Crystal & Space group & Method & Remark & Result \\
\hline
Cs$_{3}$Tb$_{2}$YSe$_{6}$ & C2/m & r2SCAN+rVV10 shifted to the HSE06 gap & - & refractive index at 589 nm (perpendicular to the ab plane) 2.36; refractive index at 589 nm (along a) 2.45; refractive index at 589 nm (along b) 2.45 \\
Hg2V2O7 & Pnma & DFT-r2SCAN & - & mean Bader charge (Hg) 1.15 e; mean Bader charge (V) 2.30 e; mean Bader charge (O) -0.99 e \\
SrMgH4 & Cmc21 & DFT-r2SCAN & - & bulk modulus 40 GPa \\
La3AuO6 & P2/m & DFT-r2SCAN & - & shear modulus 45.2 GPa; Young's modulus 121 GPa; Poisson ratio 0.34; density 7.59 g/cm³; hydrostatic bulk modulus 116 GPa; universal anisotropy index 2.4 \\
Y$_{3}$Ag$_{4}$Zn$_{4}$ & Immm & DFT-r2SCAN & - & formation energy -0.30 eV per atom \\
Chevrel-phase DyMo$_{6}$Se$_{8}$ & - & DFT-r2SCAN & - & absorption of a small sphere in water (400 to 700 nm) 6.9 μm²/μm³; absorption of a small sphere in water (700 to 1350 nm) 1.4 μm²/μm³ \\
Y6Pt5Cu & Immm & DFT-r2SCAN & - & interband ε2 (0.5 eV) 62; interband ε2 (0.75 eV) 20; interband ε2 (1 eV) 9.9; interband ε2 (1.25 eV) 7.3; interband ε2 (1.5 eV) 7.7; interband ε2 (2 eV) 8.6 \\
rubidium orthosilicate (Rb$_{4}$SiO$_{4}$) & C2/c & DFT-r2SCAN & - & electrons per atom (filled shells, Rb 4p) 5.9; band centre from the valence band top (filled shells, Rb 4p) -10.29 eV; electrons per atom (filled shells, Si 3p) 0.9; band centre from the valence band top (filled shells, Si 3p) -2.97 eV; electrons per atom (filled shells, O 2p) 5.3; band centre from the valence band top (filled shells, O 2p) -1.48 eV \\
Ti$_{3}$Rh$_{2}$Ir & P4/mmm & DFT-r2SCAN & - & bulk modulus 208 GPa \\
Hg5In4Cl4 & C2/m & r2SCAN+rVV10 & - & formation energy -0.57 eV per atom \\
RuBi4Br2 & C2/m & r2SCAN+rVV10 & - & energy above hull 0.0 meV/atom; cohesive energy 3.16 eV/atom; density 8.28 g/cm³; formation energy with spin-orbit coupling -0.286 eV/atom \\
Sr2PdZn2 & Amm2 & DFT-r2SCAN & - & states at the Fermi level per eV per atom of its element (Sr 4d) 0.66; states at the Fermi level per eV per atom of its element (Pd 4d) 0.13; states at the Fermi level per eV per atom of its element (Zn 3d) 0.006 \\
La2AgPtO6 & C2/m & DFT-HSE06 & - & calculated least direct gap 1.47 eV \\
La$_{2}$Ni$_{3}$PdP$_{4}$ & P$\bar{4}$m2 & DFT-r2SCAN & metallic, and in good metals electrons carry most of the heat & bulk over shear modulus 2.00; longitudinal sound speed 5.68 km/s; transverse sound speed 3.11 km/s; mean sound speed 3.47 km/s; Debye temperature 409 K; minimum lattice thermal conductivity 1.0 W/(m K) \\
Na$_{2}$RhTeO$_{6}$ & R3 & r2SCAN shifted to the HSE06 gap & - & refractive index at long wavelengths 2.08; electronic permittivity 4.34; refractive index at 589 nm 2.59; birefringence at long wavelengths 0.253; birefringence at 589 nm 0.716; onset of direct absorption at 1 per μm 2.07 eV \\
monoclinic AlCa₂O₅Ti & Cc, no. 9 & r2SCAN+U & - & formation energy -3.32 eV per atom \\